Simulation summary

Task: estimate the LDA result for Sc2BiSbSe2 (P4mm).
Answer: atomic volume 23.4 Å³/atom